| Compound | Space group | System | Method | Remark | Result |
|---|---|---|---|---|---|
| ordered Cd₀.₇₅Mg₀.₂₅Se₀.₇₅Te₀.₂₅ | P3m1 | - | PBEsol | - | C13 34.46 GPa; C33 76.20 GPa; C44 11.56 GPa; Poisson's ratio (Hill) 0.368; longitudinal sound speed in the polycrystalline material 3.580 km s⁻¹; S-wave velocity of the polycrystalline material 1.635 km s⁻¹ |
| TaCoW₂ | F4̄3m | +3% biaxial strain in the (001) plane | EAM (force field) | not the ground state | cell volume per atom 15.9 Å³ per atom |